HgZn2Cd3O6 (space group No. 12) by MACE-MPA-0 (machine-learned potential) => volume 12.7 Å³ per atom
GaIrV6 (space group No. 200), Ge_{Ga} defect, 1 in 4 by hybrid DFT (HSE06) => density of states within about 0.4 eV of the Fermi level 0.634 states/eV per atom
Al5P3Sb2 (space group No. 44), (100)-oriented surface, 8.1 Å film by hybrid DFT (HSE06) => ionization potential 5.82 eV
SnCd4GeO8 (space group No. 12), V_{O}^{0} defect (next to 3 Cd and 1 Sn), 28-atom cell, from the pure elements by DFT-PBEsol => formation energy 2.92 eV
BaHOCl (space group Pnma), (010) surface, 4.8 Å film by TASK => ionization potential 6.22 eV
W3Ti (space group No. 225), (110)-oriented surface, 11.1 Å film by DFT-PBEsol => surface energy 3.11 J/m²
Sn2InSe4 (space group No. 122), (110)-oriented surface, 3.5 Å film by DFT-PBEsol => surface energy 0.43 J/m²
Al4Ga4Mg5 (space group No. 2), V_{Ga}^{0} defect, 26-atom cell by DFT (r2SCAN) => mean outward shift of the defect site's first shell of neighbours -0.020 Å, largest shift of a host atom 0.129 Å
Mo5RuAgAl (space group Pmm2), neutral O interstitial, 32-atom cell by DFT (r2SCAN) => density of states within about 0.4 eV of the Fermi level 0.541 states/eV per atom
In3TeSeS (space group P3m1) by GW (G0W0 from r2SCAN) => calculated widest gap near the Fermi level 1.143 eV, calculated gap between filled and empty levels 1.143 eV
Ge2Si3 (space group C2/c), (110) surface, 14.0 Å film, hydrogen-capped by DFT (LDA) => ionization potential 4.70 eV
NiLaO3 (space group No. 15), (010)-oriented surface, 10.9 Å film by HISS => calculated band gap 0.00 eV [experimental value: bulk NiLaO3 (phase not stated): band gap = 0 eV (metallic, no gap)]
Sr3BaO8 (space group No. 71) by SevenNet-l3i5+D3(BJ) (machine-learned potential) (remark: doubtful: the cell and its end members may not have kept one structure) => energy of mixing from BaO2 and SrO2 in the I4/mmm structure 14.87 meV/atom
Cu2Ag5 (space group No. 12), (100)-oriented surface, 14.2 Å film by hybrid DFT (HSE06) => density of states within about 0.2 eV of the Fermi level 0.233 states/eV per atom
Pd2BaGe (space group No. 194) by DFT (r2SCAN) => density of states within about 0.2 eV of the Fermi level 0.600 states/eV per atom
HfRu3C (space group Pm-3m), neutral Hf-on-Ru antisite, 40-atom cell, from the pure elements by DFT-PBEsol => formation energy 1.14 eV
RuSeTe (space group No. 198), (001)-oriented surface, 6.2 Å film by HISS => electron affinity 3.68 eV
TiZr2Hf4N7 (space group No. 160), O_{N} defect (site 4 of 7), 4.76% O by WC => density of states within about 0.4 eV of the Fermi level 0.331 states/eV per atom
PbTe2 (space group Pa-3), neutral Te vacancy, 24-atom cell, Pb-rich by DFT (r2SCAN) => formation energy 0.46 eV
RuBa2O2Se2 (space group No. 12), As_{Se} defect, 25% As by DFT (r2SCAN) => net spin moment of the cell 3 μB, largest spin moment on one atom 1.222 μB
zinc-blende boron phosphide (space group No. 216), (110)-oriented surface, 14.4 Å film by DFT (r2SCAN) => electron affinity 5.08 eV
LiNbO3-type zinc metastannate (space group No. 161), Ru_{Zn} defect, 1 in 8 by DFT-PBEsol => substitution energy 3.03 eV
Ga2ZrHf (space group No. 119) by DFT-PBEsol => formation energy -0.63 eV per atom
VAgF6 (space group No. 132) by DFT (r2SCAN) => lattice constant a 4.790 Å, lattice constant c 9.136 Å